First-principles data

| compound | case | functional | remark | result |
|---|---|---|---|---|
| wurtzite Zn0.67Mg0.33O with Ca on 4.17% of the cation sites | stress-free, one quasi-random Zn30Mg16Ca2O48 cell, lowest unconstrained path found for polarization reversal in 48 formula units | DFT-LDA | not checked against measurements; its saddle is one of uniform reversal | ΔEsw (switching barrier) 48.3 meV per formula unit |
| polar Pca2₁ phase of HfO2 with 6.25 cat.% Y and compensating vacancies on 1.56% of O sites | (111)-oriented film at -3% biaxial strain, single Hf30Y2O63 special quasirandom structure, lowest unconstrained polarization-switching path found for 32 formula units | DFT (PBEsol) | not checked against measurements; the path passes a structure below both polar states; the saddle is unconfirmed | ΔEsw (switching barrier) 22.8 meV per formula unit |
| polar Pca2₁ phase of Hf0.5Zr0.5O2 with 3.12 cat.% Sr and compensating vacancies on 1.56% of O sites | (001)-oriented film at +2% biaxial strain, single Zr16Hf15SrO63 special quasirandom structure, lowest unconstrained polarization-switching path found for 32 formula units | HSE06 on r2SCAN+rVV10 geometries | not checked against measurements; the path passes a structure below both polar states; its saddle is one of uniform reversal | ΔEsw (switching barrier) 9.3 meV per formula unit |
| Y/Nb co-substituted Pca2₁ HfO2 (Y on 6.25% of cation sites, Nb on 6.25% of cation sites) | (001)-oriented film at +2% biaxial strain, single Hf28Y2Nb2O64 special quasirandom structure, lowest unconstrained polarization-switching path found for 32 formula units | DFT-LDA | not checked against measurements; the path passes a structure below both polar states; its saddle is one of uniform reversal | ΔEsw (switching barrier) 20.7 meV per formula unit |
| (Zn, Si)-codoped w-GaN with Zn on 16.7% and Si on 16.7% of cation sites | (0001)-oriented film at +2% biaxial strain, single Ga32Zn8Si8N48 special quasirandom structure, lowest unconstrained polarization-switching path found for 48 formula units | DFT (PBEsol) | not checked against measurements | ΔEsw (switching barrier) 92.2 meV per formula unit |
| (Ga, Y)-codoped w-AlN with Ga on 8.33% and Y on 8.33% of cation sites | zero pressure, single Al40Ga4Y4N48 SQS realization, uniform (no nucleation or domain walls) switching through the layered hexagonal structure | DFT (r2SCAN) | not checked against measurements | ΔEsw (switching barrier) 256.2 meV per formula unit; reaction energy of polarization switching, E_final − E_initial, without dopant rearrangement 2.5 meV per formula unit |
| polar orthorhombic (Pca21) ZrO2 with Mg on 6.25% of the cation sites and W on 6.25% of the cation sites | stress-free, one quasi-random Zr28Mg2W2O64 cell, uniform polarization reversal through the tetragonal structure | HSE06 on r2SCAN+rVV10 geometries | not checked against measurements | ΔEsw (switching barrier) 28.0 meV per formula unit |
| (Mg, Zr)-codoped w-AlN with Mg on 8.33% and Zr on 8.33% of cation sites | (0001) film, +3% biaxial strain, Al40Mg4Zr4N48 SQS cell, homogeneous polarization switching via the h-BN-like structure | HSE06 on r2SCAN+rVV10 geometries | not checked against measurements | ΔEsw (switching barrier) 134.3 meV per formula unit |
| polar Pca2₁ phase of HfO2 with 6.25 cat.% Mg and compensating vacancies on 3.12% of O sites | Hf30Mg2O62 SQS (one configuration), (111) film strained biaxially by 0%, collective polarization reversal, anions crossing the cation planes, Pbcm-mediated | DFT (PBEsol) | not checked against measurements | ΔEsw (switching barrier) 169.4 meV per formula unit; reaction energy of polarization switching, E_final − E_initial, without dopant rearrangement 17.6 meV per formula unit; half the switched polarization along c 68.9 μC/cm² |
| polar Pca2₁ phase of ZrO2 with 6.25 cat.% Lu and compensating vacancies on 1.56% of O sites | +2% biaxially strained (111) film, disorder represented by a single Zr30Lu2O63 SQS, concerted polarization flip along the tetragonal pathway | r2SCAN+rVV10 | not checked against measurements; the tetragonal structure is distorted | ΔEsw (switching barrier) 21.2 meV per formula unit; reaction energy of polarization switching, E_final − E_initial, without dopant rearrangement 7.6 meV per formula unit; half the switched polarization along c 42.8 μC/cm²; out-of-plane Ps 24.3 μC/cm² |
| (Be, Zr)-codoped w-GaN with Be on 16.7% and Zr on 16.7% of cation sites | fully relaxed, one Ga32Be8Zr8N48 SQS, lowest unconstrained polarization switching pathway found for 48 f.u. | DFT (r2SCAN) | not checked against measurements | ΔEsw (switching barrier) 72.3 meV per formula unit |
| Pca2₁ ZrO2:N (3.12% anion-site substitution, 1.56% of O sites vacant for charge compensation) | (111) film, in-plane strain +2% (biaxial), Zr32O61N2 cell, uniform P → −P via Pbcm, O ions crossing cation planes | r2SCAN+rVV10 | not checked against measurements | ΔEsw (switching barrier) 159.7 meV per formula unit; reaction energy of polarization switching, E_final − E_initial, without dopant rearrangement 17.4 meV per formula unit; half the switched polarization along c 70.1 μC/cm²; out-of-plane Ps 39.8 μC/cm² |
| polar orthorhombic (Pca21) ZrO2 with Ti on 12.5% of the cation sites | Zr28Ti4O64 SQS (one configuration), (111) film strained biaxially by +2%, collective polarization reversal, anions crossing the cation planes, Pbcm-mediated | HSE06 on r2SCAN+rVV10 geometries | not checked against measurements; the polar phase is strongly distorted | ΔEsw (switching barrier) 181.1 meV per formula unit |
| La/P co-substituted Pca2₁ Hf0.5Zr0.5O2 (La on 3.12% of cation sites, P on 3.12% of cation sites) | at zero stress, one Hf15Zr15LaPO64 SQS realization, spatially uniform switching, roles of polar and spacer layers exchanged | DFT (PBEsol) | not checked against measurements | ΔEsw (switching barrier) 52.6 meV per formula unit; reaction energy of polarization switching, E_final − E_initial, without dopant rearrangement 26.7 meV per formula unit; half the switched polarization along c 48.1 μC/cm² |
| polar Pca2₁ phase of HfO2 with 6.25 cat.% Al and H on 3.12% of anion sites | fully relaxed, one Hf30Al2O62H2 SQS, lowest unconstrained polarization switching pathway found for 32 f.u. | r2SCAN+rVV10 | not checked against measurements | ΔEsw (switching barrier) 63.5 meV per formula unit |
| polar Pca2₁ phase of ZrO2 with 3.12 cat.% Y and H on 1.56% of anion sites | at zero stress, one Zr31YO63H SQS realization, spatially uniform switching, roles of polar and spacer layers exchanged | HSE06 on r2SCAN+rVV10 geometries | not checked against measurements | ΔEsw (switching barrier) 43.0 meV per formula unit |
| polar orthorhombic Pca2_1 phase of HfO2 with 12.5% of its cations replaced by Y clustered on neighbouring sites and 3.12% of its O sites vacant for charge compensation | polarization flipped uniformly in a stress-free Hf28Y4O62 cell, polar layers and nonpolar spacers trading roles | DFT-LDA | not checked against measurements | ΔEsw (switching barrier) 56.6 meV per formula unit; reaction energy of polarization switching, E_final − E_initial, without dopant rearrangement 48.9 meV per formula unit; half the switched polarization along c 43.9 μC/cm² |
| wz-BeO with a cation-site Zn concentration of 8.33% | fully relaxed, one Be44Zn4O48 SQS, lowest unconstrained polarization switching pathway found for 48 f.u. | HSE06 on r2SCAN+rVV10 geometries | not checked against measurements | ΔEsw (switching barrier) 45.9 meV per formula unit |
| HfO2 in the polar orthorhombic phase (space group Pca2_1, No. 29) with uncompensated V_O on 3.12% of O sites | (111) orientation, 0% equibiaxial strain, Hf32O62 simulation cell, homogeneous P reversal via polar/spacer layer role exchange | DFT (PBEsol) | not checked against measurements; another path to the same state is lower | ΔEsw (switching barrier) 95.9 meV per formula unit |
| (Li, Si)-codoped w-GaN with Li on 4.17% and Si on 8.33% of cation sites | zero pressure, single Ga42Si4Li2N48 SQS realization, uniform (no nucleation or domain walls) switching through the layered hexagonal structure | DFT (r2SCAN) | not checked against measurements | ΔEsw (switching barrier) 474.2 meV per formula unit; reaction energy of polarization switching, E_final − E_initial, without dopant rearrangement -2.3 meV per formula unit; half the switched polarization along c 134.9 μC/cm² |
| B4 Al0.67Sc0.33N with 4.17% P occupancy of the anion site | fully relaxed, one Al32Sc16P2N46 SQS, lowest unconstrained polarization switching pathway found for 48 f.u. | HSE06 on r2SCAN+rVV10 geometries | not checked against measurements | ΔEsw (switching barrier) 57.2 meV per formula unit |
| wurtzite AlN with Li on 2.08% of the cation sites and Ti on 4.17% of the cation sites | stress-free, one quasi-random Al45Ti2LiN48 cell, lowest unconstrained path found for polarization reversal in 48 formula units | DFT (PBEsol) | not checked against measurements | ΔEsw (switching barrier) 81.1 meV per formula unit |
| Si/Sn co-substituted Pca2₁ HfO2 (Si on 6.25% of cation sites, Sn on 6.25% of cation sites) | zero external stress, single Hf28Si2Sn2O64 SQS cell, concerted ferroelectric switching by O migration across the cation layers via Pbcm | DFT (r2SCAN) | not checked against measurements; the polar phase is strongly distorted | ΔEsw (switching barrier) 194.6 meV per formula unit; reaction energy of polarization switching, E_final − E_initial, without dopant rearrangement 5.9 meV per formula unit; half the switched polarization along c 93.8 μC/cm² |
| wz-Al0.67Sc0.33N with a cation-site Y concentration of 16.7% | (0001) film, -1% biaxial strain, Al24Sc16Y8N48 SQS cell, homogeneous polarization switching via the h-BN-like structure | DFT (PBEsol) | not checked against measurements | ΔEsw (switching barrier) 177.9 meV per formula unit; reaction energy of polarization switching, E_final − E_initial, without dopant rearrangement -0.5 meV per formula unit |